Calculated properties

* Na₄Sr₂O(PO₄)₂ (space group I4/m): r²SCAN ρ_calc 3.52 g/cm^3, cohesive energy 4.98 eV/atom
* cubic double perovskite Cs₂NaBiI₆: r2SCAN+rVV10 ρ_calc 4.60 g/cm^3, ΔE vs. competing phases 31 meV/atom, cohesive energy 2.61 eV/atom